Calculated properties

formula	space group	system	theory	remark	result
Ti3S4Te2	#164	(0001) plane strained biaxially by -2.25%	r2SCAN+D3(BJ)	-	calculated band-gap energy 0.00 eV
Rh3Co	P63/mmc	-	DFT (PBEsol)	doubtful	magnetic moment 0.81 μB per atom
BaSrBi2O6 (barium strontium bismuth oxide)	#8	-	MS1	-	median photon energy of the optical transitions 1.585 eV
ZrGe (zirconium germanide)	#62	(001) biaxial strain, ε∥ = -2.25%, ε⊥ = 0	WC	-	DOS near EF (about ±0.2 eV) 0.223 states/eV per atom
Pd3Al	I4/mmm	-	MEAM (force field)	-	lowest q = 0 optical phonon frequency ν_opt (minus sign if imaginary) 122.4 1/cm
cubic NaTaO3	-	-	DFT-LDA	doubtful	effective mass of electrons 0.38 m₀
GdMnRuGe2 (gadolinium manganese ruthenium germanide)	#119	-	SOGGA11	doubtful: it includes the strain energy of another functional's geometry	ΔEf -0.70 eV/atom
Nb2VN3 (niobium vanadium nitride)	#8	[100] axis strained uniaxially by -1.2%	optB86b-vdW	-	calculated band-gap energy 0.00 eV